Simulation summary

Calculations on an AlO2H(100) (Pnma)/copper indium diselenide (101) (I-42d) junction with r²SCAN+rVV10 yield a work of separation W_sep of 0.249 J m-2, a shortest interatomic distance across the interface of 2.33 angstrom and an interfacial dipole of -0.655 eV.